DFT results

At the PBEsol level, PtPdSn$_8$ [No. 21] (uniaxial ε_[100] = +2%, ε$_⊥$ = 0) shows a mean distance to the nearest neighbour of 2.792 Å, a shortest distance from Sn to its first shell of neighbours of 2.791 Å and a longest distance from Sn to its first shell of neighbours of 2.813 Å.
According to PBE, V$_2$NbTa$_2$C$_5$ [No. 8] ([100]–[010] shear strain: +3.6%) has a mean distance to the nearest neighbour of 2.108 Å, a shortest distance from Ta to its first shell of neighbours of 2.102 Å and a longest distance from Ta to its first shell of neighbours of 2.315 Å.
At the PBEsol level, NaCl-type silver(I) iodide (+1.6% biaxial strain parallel to (001), zero out-of-plane strain) shows a mean distance to the nearest neighbour of 2.992 Å, a shortest distance from I to its first shell of neighbours of 2.992 Å and a longest distance from I to its first shell of neighbours of 3.040 Å.
According to PBE+D3(BJ), molybdenum(III) bromide [No. 193] (+1.6% biaxial strain parallel to (10-10), zero out-of-plane strain) has a mean distance to the nearest neighbour of 2.588 Å, a shortest distance from Mo to its first shell of neighbours of 2.588 Å and a longest distance from Mo to its first shell of neighbours of 2.590 Å.
According to PBEsol, a sheet of Sc$_2$BiSbSe$_4$Te$_2$ (ε$_{biax}$ = -2% in plane) has a mean distance to the nearest neighbour of 2.777 Å, a height between the outermost atoms of 6.835 Å, a shortest distance from Se to its first shell of neighbours of 2.608 Å and a longest distance from Se to its first shell of neighbours of 3.037 Å.
At the PBEsol level, a sheet of CoO2 (+3.2% uniaxial strain in its plane, at right angles to a shortest lattice vector, other dimensions held) shows a mean distance to the nearest neighbour of 1.865 Å, a height between the outermost atoms of 1.821 Å, a shortest distance from O to its first shell of neighbours of 1.865 Å and a longest distance from O to its first shell of neighbours of 1.886 Å.
According to PBEsol, bismuth orthotantalate [No. 65] (constrained to the BiVO$_4$ lattice) has a mean distance to the nearest neighbour of 1.985 Å and a mean distance from the Ta site to its 6 nearest neighbours of 1.965 Å.
At the PBEsol level, κ-Fe$_3$AlC [No. 221] (-2.25% biaxial strain parallel to (110), zero out-of-plane strain) shows a mean distance to the nearest neighbour of 1.973 Å, a shortest distance from Fe to its first shell of neighbours of 1.815 Å and a longest distance from Fe to its first shell of neighbours of 1.836 Å.
At the PBEsol level, NiTiSb [No. 216] (constrained to the NiMnSb lattice) shows a mean distance to the nearest neighbour of 2.520 Å and a mean distance from the Ti site to its 4 nearest neighbours of 2.520 Å.
At the PBE level, a sheet of SnScSbSe$_4$ shows a mean distance to the nearest neighbour of 2.813 Å, a height between the outermost atoms of 10.14 Å, a lattice constant a of 4.052 Å and a mean distance from the Sc site to its 6 nearest neighbours of 2.778 Å.
At the PBEsol level, Ti$_2$HfCN$_2$ [No. 156] (-4.5% biaxial strain parallel to (11-20), zero out-of-plane strain) shows a mean distance to the nearest neighbour of 2.055 Å, a shortest distance from C to its first shell of neighbours of 2.053 Å and a longest distance from C to its first shell of neighbours of 2.173 Å.
At the PBE level, a sheet of gallium(II) telluride shows a mean distance to the nearest neighbour of 2.587 Å, a height between the outermost atoms of 5.022 Å, a lattice constant a of 4.131 Å and a mean distance from the Te site to its 3 nearest neighbours of 2.705 Å.